DFT results

SnSbCl in P3m1, no. 156 | GGA-PBEsol | average band velocity magnitude at EF 3.204 10⁵ m/s
Ga3P2As in P3m1, no. 156, same cell size and shape as In3P2As | GFN1-xTB (tight binding) | GH 26.13 GPa | Young's modulus (Voigt–Reuss–Hill average) 59.79 GPa | elastic constant C11 64.39 GPa | elastic constant C12 11.31 GPa | elastic constant C13 8.46 GPa | elastic constant C33 66.78 GPa